DFT results

- C₈H₆I₄ (P-1), P = 4.5 GPa: TASK average electron effective mass 1.72 m_e
- Cu₂SiSeS₂ (Cc): AM05 average electron effective mass 0.17 m_e
- Ga₂Se₂Te (I4₁md), (100) in-plane biaxial strain of -1%: MS-PBEl (remark: doubtful) average electron effective mass 0.44 m_e
- ordered LiTa₀.₅Nb₀.₅O₃ (Imm2): DFT-r2SCAN average electron effective mass 0.58 m_e